Simulation summary

MgLa$_{2}$Y (space group C2/m), neutral Mg on the Y site, 32-atom cell, chemical potentials of the pure elements by HSE (remark: doubtful: it includes the strain energy of another functional's geometry) → energy of formation 0.13 eV
YMn2Ge2 (space group I4/mmm), neutral Ge vacancy, 25-atom cell, from the pure elements by r²SCAN → energy of formation 2.36 eV
InAl$_{5}$Sb$_{6}$ (space group Pm), neutral Sb on the Al site (site 5 of 5), 24-atom cell, chemical potentials of the pure elements by r²SCAN → energy of formation 2.02 eV
Co2AlGe (space group P4/mmm), neutral Al vacancy, 32-atom cell, from the pure elements by GGA-PBEsol → energy of formation 1.76 eV
Ga$_{6}$N$_{3}$P$_{2}$As (space group Pm), neutral missing N atom (site 2 of 3), 24-atom cell, chemical potentials of the pure elements by PET-OMAD-S (machine-learned potential) → energy of formation 2.29 eV
Ti$_{2}$NbC$_{2}$N (space group I4mm), neutral missing Ti atom (next to 2 C and 4 N), 30-atom cell, chemical potentials of the pure elements by r²SCAN → energy of formation 4.43 eV
Ge$_{2}$BiSb$_{3}$Te$_{8}$ (space group Cm), neutral missing Te atom (site 4 of 8), 42-atom cell, chemical potentials of the pure elements by DFT-LDA (remark: doubtful: it includes the strain energy of another functional's geometry) → energy of formation 1.87 eV
Mg$_{2}$TiPd$_{9}$ (space group P4/mmm), neutral Ti on the Pd site (site 1 of 4), 48-atom cell, chemical potentials of the pure elements by r²SCAN (remark: doubtful) → energy of formation -0.78 eV
MnCo$_{2}$Al$_{4}$ (space group R$\bar{3}$m), neutral missing Al atom (10-fold site), 42-atom cell, chemical potentials of the pure elements by PET-OMat-S (machine-learned potential) → energy of formation 2.72 eV
Mg$_{2}$Cd$_{3}$S$_{3}$Te$_{2}$ (space group Cm), neutral missing S atom (site 1 of 3), 30-atom cell, chemical potentials of the pure elements by GGA-PBEsol → energy of formation 4.12 eV
Y$_{8}$C$_{3}$NS$_{4}$ (space group R$\bar{3}$m), neutral missing S atom (site 1 of 2), 32-atom cell, chemical potentials of the pure elements by MACE-MPA-0 (machine-learned potential) → energy of formation 4.33 eV
Ti$_{4}$AgCu$_{3}$Al$_{4}$ (space group Amm2), neutral missing Cu atom (site 2 of 2), 36-atom cell, chemical potentials of the pure elements by vdW-DF (remark: doubtful: it includes the strain energy of another functional's geometry) → energy of formation 1.07 eV
La$_{2}$Pt$_{4}$AlGe$_{3}$ (space group P$\bar{4}$m2), neutral missing Pt atom (site 2 of 3), 30-atom cell, chemical potentials of the pure elements by r²SCAN (remark: doubtful: the cell may not be fully relaxed) → energy of formation 1.40 eV
FeCoHfSi2 (space group I-4m2), neutral Fe vacancy, 25-atom cell, from the pure elements by r2SCAN+rVV10 → energy of formation 0.68 eV
Mg$_{2}$Co$_{3}$Ga (space group R$\bar{3}$m), neutral Mg on the Ga site, 24-atom cell, chemical potentials of the pure elements by HSE (remark: doubtful: it includes the strain energy of another functional's geometry) → energy of formation 1.52 eV
Ca2CoPtN (space group P4/mmm), neutral N vacancy, 30-atom cell, from the pure elements by GGA-PBEsol → energy of formation 3.37 eV
Hf2Mn3Ge (space group R-3m), neutral Hf vacancy, 24-atom cell, from the pure elements by AM05 (remark: doubtful: it includes the strain energy of another functional's geometry) → energy of formation 3.72 eV
Ag$_{3}$AsSe$_{4}$ (space group P$\bar{4}$3m), neutral Ag on the Se site, 32-atom cell, chemical potentials of the pure elements by SevenNet-0 (machine-learned potential) → energy of formation 0.64 eV
TaNb$_{5}$As$_{2}$P$_{4}$ (space group P1), neutral As on the Nb site (site 5 of 5), 48-atom cell, chemical potentials of the pure elements by SevenNet-0+D3(BJ) (machine-learned potential) → energy of formation 2.13 eV
MgZn$_{6}$Se$_{5}$Te$_{2}$ (space group R3m), neutral missing Se atom (site 4 of 5), 42-atom cell, chemical potentials of the pure elements by GGA-PBEsol → energy of formation 3.46 eV
La$_{6}$CO$_{5}$ (space group C2/m), neutral missing La atom (site 2 of 2), 36-atom cell, chemical potentials of the pure elements by r2SCAN+rVV10 (remark: doubtful: it includes the strain energy of another functional's geometry) → energy of formation 2.58 eV
Pd$_{2}$OCl$_{2}$ (space group I4$_{1}$/amd), neutral missing Cl atom, 30-atom cell, chemical potentials of the pure elements by DFT-LDA (remark: doubtful: it includes the strain energy of another functional's geometry) → energy of formation 3.05 eV
Y$_{5}$SbBi$_{4}$ (space group Immm), neutral missing Bi atom (site 1 of 2), 30-atom cell, chemical potentials of the pure elements by GGA-PBEsol → energy of formation 2.87 eV
Re$_{3}$P$_{4}$ (space group P$\bar{1}$), neutral missing P atom (next to 5 Re), Re-rich limit, 35-atom supercell by HSE (remark: doubtful: it includes the strain energy of another functional's geometry) → energy of formation 2.54 eV